When CdTe (110)/CuAlS2 (110) is calculated with r²SCAN+rVV10 with HSE06 band edges, the valence band offset ΔE_v (positive if lower in CuAlS2) is 0.58 eV and the conduction band offset ΔE_c (positive if lower in CuAlS2) is -1.26 eV.
We ran r²SCAN+rVV10 with HSE06 band edges on CuRhO2 (10-14)/CaSO4 (100) and found that its valence band offset ΔE_v (positive if lower in CaSO4) is 2.39 eV and its conduction band offset ΔE_c (positive if lower in CaSO4) is -3.54 eV.
We ran r²SCAN+rVV10 with HSE06 band edges on LiO (10-12)/Bi2Al4O9 (010) and found that its valence band offset ΔE_v (positive if lower in Bi2Al4O9) is 0.40 eV and its conduction band offset ΔE_c (positive if lower in Bi2Al4O9) is 0.90 eV.
When AgIn5Se8 (001)/Sb2AsS2 (20-1) is calculated with r²SCAN+rVV10 with HSE06 band edges, the valence band offset ΔE_v (positive if lower in Sb2AsS2) is -0.85 eV and the conduction band offset ΔE_c (positive if lower in Sb2AsS2) is -0.27 eV.
We ran r²SCAN+rVV10 with HSE06 band edges on R-3c AlF3(10-14) on I-42d CuInSe2(110) and found that its valence band offset ΔE_v (positive if lower in CuInSe2) is -6.91 eV and its conduction band offset ΔE_c (positive if lower in CuInSe2) is 3.09 eV.
When P-4m2 AlInAs2(001) [zincblende (100)] on I-42d CdSnAs2(100), fit 4 is calculated with r²SCAN+rVV10 with dielectric-dependent hybrid r²SCAN band edges (remark: not checked against measurements), the valence band offset ΔE_v (positive if lower in CdSnAs2) is -0.37 eV and the conduction band offset ΔE_c (positive if lower in CdSnAs2) is 1.03 eV.
When InP (110)/AgInSe2 (110) is calculated with r²SCAN+rVV10 with HSE06 band edges (remark: not checked against measurements), the valence band offset ΔE_v (positive if lower in AgInSe2) is -0.01 eV and the conduction band offset ΔE_c (positive if lower in AgInSe2) is 0.49 eV.
When ZnSnAs2 (100)/MgGeAs2 (001) is calculated with r²SCAN+rVV10 (remark: not checked against measurements), the valence band offset ΔE_v (positive if lower in MgGeAs2) is 0.31 eV and the conduction band offset ΔE_c (positive if lower in MgGeAs2) is -0.63 eV.